DFT results

1. melt-quenched amorphous InGaZnO₄ (quench rate 3 K/ps), In atom (bonded to 7 O; 3.69 Å from the defect) at interstitial H (charge +1; as a hydroxyl; nearest metals Zn at 2.4 Å, Zn at 2.4 Å, In at 2.5 Å, Ga at 2.6 Å and Ga at 2.9 Å): HSE06 on r²SCAN geometries (remark: such values missed their lab check, which had only other elements; a learned potential made the glass; includes a lasting rearrangement of the glass) quadrupole coupling constant C_Q of ¹¹⁵In -150 MHz